Simulation summary

| Compound | Case | Functional | E⊥(N) at t = 38.97 fs [eV] | E⊥(N) at t = 47.83 fs [eV] | E⊥(N) at t = 61.23 fs [eV] | E⊥(N) at t = 77.44 fs [eV] |
|---|---|---|---|---|---|---|
| bare TiN(111), ending in Ti | recoil ejection of N from the surface, kick along the outward normal to the N atom, which has 6 N-Ti bonds to the surface and lies 1.14 Å below the highest atom, 0.93 nm² cell at 0 K, one trajectory after a recoil of 9.892 eV | r2SCAN molecular dynamics | 2.24 | 1.44 | 0.92 | 0.66 |